Calculated properties

crystal	space group	system	functional	workfunction [eV]
CaSrBa2	R3m	(11-20)-oriented surface, film thickness 6.2 Å	r2SCAN+SOC	2.48